First-principles data

compound & symmetry & system & theory & best-to-worst-axis S²σ ratio at 300 K from AMSET, at the electron concentration that maximizes the best-axis S²σ & peak dimensionless figure of merit for electron carriers at 300 K with an assumed phonon thermal conductivity κ$_{ph}$ & electron deformation potential [eV] & high-frequency dielectric constant ε$_{∞}$ used in the AMSET calculation & AMSET input static dielectric constant ε$_{0}$ \\
\hline
Sr$_{2}$Sn & Pnma, orthorhombic & temperature: 300, carriers: electrons, doping: 19 & r²SCAN & 3.9 & 0.29 & 2.3 & 13.4 & 23.7 \\